1. RbLiU₂Se₅ [I4/mcm, tetragonal]: DFT-HSE06 calculated minimum vertical gap between the valence and conduction bands 1.14 eV
2. Cu2VO5 [Pnnm]: r2SCAN shifted to the HSE06 gap refractive index along the a axis at 589 nm 3.59, n_b(589 nm) 2.69, n (E ∥ c, λ = 589 nm) 3.77
3. La₂Zn₁₇ [R3̄m, rhombohedral]: DFT-r2SCAN ω_p 4.02 eV, r.m.s. Fermi speed 6.98 ×10⁵ m/s, ρ_0λ product 22.1 ×10⁻¹⁶ Ω m², smallest principal plasma frequency 3.97 eV, maximum plasma energy ħω_p 4.11 eV, ρλ product along the best axis 21.7 ×10⁻¹⁶ Ω m²
4. NaClO₂ [C2/c, monoclinic]: DFT-HSE06 calculated band gap 4.30 eV
5. Ag3In2(PO4)3 [C2/c]: DFT-r2SCAN effective electron mass along a* 0.40 m_e, electron effective mass along c 0.41 m_e, effective electron mass in the b direction 0.41 m_e
6. PdTi₃Se₆ [R3̄, rhombohedral]: DFT-r2SCAN reflectance dip wavelength 540 nm, minimum reflectance of the dip 34 %
7. Nb₅Rh₄Pd [P4/mmm, tetragonal]: DFT-r2SCAN unscreened Drude ħω_p 6.43 eV, smallest principal value of unscreened ħω_p 5.46 eV, lowest-energy plasmon 10.06 eV, plasmonic quality factor −ε_1/ε_2 at 633 nm 0.10, percentage of solar radiation absorbed by an opaque slab 33 %, visible light transmittance of a 10 nm film 14 %
8. Zr₆C₄Sb [Cmcm, orthorhombic]: DFT-r2SCAN cell volume per atom 15.8 Å3/atom
9. YMgCo [Cmcm, orthorhombic]: DFT-r2SCAN formation enthalpy -0.11 eV/atom
10. Co₂P₂O₇ [P1̄, triclinic]: r2SCAN+U formation enthalpy -2.12 eV/atom
11. Sc₃Ag₄Ga₂ [C2/m, monoclinic]: DFT-r2SCAN unscreened Drude ħω_p 4.11 eV, smallest principal value of unscreened ħω_p 3.40 eV, lowest-energy plasmon 11.99 eV, plasmonic quality factor −ε_1/ε_2 at 633 nm 0.36, percentage of solar radiation absorbed by an opaque slab 40 %, visible light transmittance of a 10 nm film 36 %
12. FrVP₂S₇ [C2, monoclinic]: r2SCAN+rVV10 antiferromagnetic ordering temperature 5.0 K, mean-field transition temperature T_MF 13 K, Weiss constant θ -15 K, energy span of the magnon dispersion 3.6 meV, speed of the fastest magnons 2.6 km s⁻¹
13. ScMg₂Ga₃ [P4/mmm, tetragonal]: DFT-r2SCAN calculated band gap 0.00 eV
14. La₃ZnGa₃ [C2/m, monoclinic]: DFT-r2SCAN ω_p 1.70 eV, r.m.s. Fermi speed 2.23 ×10⁵ m/s, ρ_0λ product 42.3 ×10⁻¹⁶ Ω m², smallest principal plasma frequency 1.63 eV, maximum plasma energy ħω_p 1.74 eV, ρλ product along the best axis 40.8 ×10⁻¹⁶ Ω m²
15. CuIBr [P2₁/c, monoclinic]: r2SCAN+U+rVV10 abs(C_Q) for I 1537 MHz, position of the highest-frequency peak in the iodine NQR spectrum 445 MHz, zz component of the Br electric-field-gradient tensor in its principal axis system -17.0 ×10²¹ V/m², EFG asymmetry parameter η at the Br site 0.86, abs(C_Q) for Br 127 MHz, position of the highest-frequency peak in the bromine NQR spectrum 70.8 MHz
16. NaAgMn₂Cl₆ [R3, rhombohedral]: r2SCAN+U zz component of the Na electric-field-gradient tensor in its principal axis system 0.40 ×10²¹ V/m², EFG asymmetry parameter η at the Na site 0.00, abs(C_Q) for Na 1.02 MHz, position of the highest-frequency peak in the sodium NQR spectrum 0.508 MHz, zz component of the Ag electric-field-gradient tensor in its principal axis system 4.61 ×10²¹ V/m², EFG asymmetry parameter η at the Ag site 0.00